Calculated properties

harmonic transition-state theory on rev-vdW-DF2 predicts that the reaction Ti(N(CH3)2)3(Cp)* → Ti(cyclo[CCHCHCHCH])(N(CH3)2)3* + H* on Si-terminated C54-TiSi2(111) precovered with 7.7 CH3 per nm² (supercell area of 1.82 nm²) (remark: this method missed its lab check on clean surfaces' barriers; the surface itself rearranges; an adsorbed state may be short-lived; the barrier may be too high, as the path starts above the reactants' lowest state; the layer rearranges into a higher form than its reference, and a lower one may exist; may be too fast, as any rise to the separated fragments isn't counted) has a base-10 logarithm of the forward reaction rate constant in s⁻¹ at 200 °C of -18.5, a base-10 logarithm of the forward reaction rate constant in s⁻¹ at 300 °C of -13.4 and a base-10 logarithm of the forward reaction rate constant in s⁻¹ at 400 °C of -9.9. HSE06 predicts that C_O with added H near the a-Al2O3/a-InGa3Zn2O8 interface (at a depth of 1.8 Å in amorphous InGa3Zn2O8 from interface 1) (remark: one site in one model; a metastable level; the glass itself may hold the carrier; the passivant doesn't stay bonded at the defect; includes a wider rearrangement of the stack; an unsure charge correction; its depth differs with its charge; this method missed its lab check) has a Fermi level above the amorphous InGa3Zn2O8 VBM at which charge states +4 and +3 have equal formation energy of 2.19 eV. RPBE//r2SCAN+rVV10 predicts that the reaction Al(OH)2* + F* + H2O(g) → Al(OH)3* + HF(g) at a top Al atom (originally bonded to 6 F) on 6-fold site of α-AlF3(01-12) (1.92 nm² supercell) (remark: not checked against measurements; a state may be metastable) has a ΔE of ligand uptake of 0.37 eV. LC-ωPBE-D3(BJ)/SMD//B3LYP-D4 with no outer waters predicts that the aqueous conversion of [Ge(C6H4O2)(H2O)] (trigonal pyramidal, singlet, ligand bound by 2 phenolic O) to [Ge(C6H4O2)(H2O)2] (seesaw, singlet, ligand bound by 2 phenolic O) (balanced by liquid water; ligand, in any protonation state: catecholate) (remark: not checked against measurements) has a standard Gibbs energy change at 25 °C of 13.3 kJ/mol. ωB97M-V/SMD//B3LYP-D4 gives the acid hydrolysis of the Si–Br bond in Si(SiH3)3–Br (a cluster model of halogen-etched silicon) by H3O⁺ in aqueous solution (3 additional explicit H₂O, etchant at 1 mol L⁻¹, associative reaction path) (remark: this method missed its lab check; the change with temperature is unreliable; rough, as its top isn't a saddle; probably too high, as the hydronium must stay beside the bond) a common logarithm of the transition-state theory (TST) rate per bond per second in 1 molar etchant at 80 °C of -1.2 and a common logarithm of the transition-state theory (TST) rate per bond per second in 1 molar etchant at 160 °C of -0.6. r2SCAN-D4/SMD//B3LYP-D4 gives aqueous-phase Si–As bond cleavage of Si(OH)3–AsH2 by the HF2⁻ anion (cluster model of Si doped with As) (3 additional explicit H₂O, etchant at 1 mol L⁻¹, associative reaction path) (remark: this method missed its lab check) a Gibbs free energy change at 25 °C from the separated reactants to the second intermediate, with the bond broken and a new group bonded to the central atom of -3.7 kJ/mol and a Gibbs energy ΔG of transition state 3 (hydrogen transfer step) with respect to infinitely separated reactants at 25 °C of -7.4 kJ/mol. HSE06 gives Sr_Al in YAl3N4 (space group Cm) (ordered alloy, Wyckoff position 2a, coordinated by 4 N at an average distance of 1.96 Å) (remark: a lower state may be missing; a charge may not be stable; the host's gap may be too narrow; not checked against measurements) a trap level E_t − E_v (+/0) of 0.06 eV and a trap depth E_c − E_t (+/0) of 3.67 eV. r²SCAN predicts that BeTe (space group F-43m) (in tension along [111], other stresses relaxed) has a min. phonon freq. (12.5% tensile strain, small-supercell q-points, excl. Γ acoustic modes, imaginary if < 0) of 2.22 THz. LDA predicts that tetragonal (P42/nmc) Hf0.75Zr0.25O2 with Si on 3.12% of the cation sites (stress-free, one quasi-random Hf23Zr8SiO64 cell) (remark: not checked against measurements) has a mean high-frequency relative permittivity of 5.27. CCSD(T)//ωB97X-D3(BJ) predicts that the gas-phase dissociative electron attachment e⁻ + TiCl4(PH3) → TiCl3(PH3)⁻ + Cl (remark: not checked against measurements; a large triples correction) has a 0 K thermochemical threshold energy of 1.64 eV. PBEsol on HSE06 geometries gives Al on In's site next to Mg on In's site in bixbyite In2O3 (space group Ia-3) (charge 0, spin 1/2, on the In site with 6 O at a mean 2.18 Å and the In site with 6 O at a mean 2.19 Å, about C1 symmetry, nucleus: Mg with 5 O at 2.01 to 2.28 Å, part of the defect, 2.6 Å from the atom with the most spin) (remark: a lower, rearranged state exists; the isotropic part lacks core polarization) an isotropic hyperfine constant a(²⁵Mg) of 2.15 MHz and an anisotropic ²⁵Mg hyperfine coupling constant b (A∥ = a + 2b) of -0.10 MHz. ωB97M-V/SMD//B3LYP-D4 predicts that the transition state of the second step of aqueous silicon–nitrogen bond cleavage by OH⁻ in the silicon nitride model compound SiF3–N(SiH3)2 (4 further explicit waters, etchant at 1 mol/L, associative path; at this point: 2 H transfers) has a Wiberg bond index (WBI) for the Si-N bond to the departing group of 0.74, an intrinsic atomic orbital partial charge on the central silicon atom of 1.97 e and a leaving N atom charge (IAO) of -1.34 e.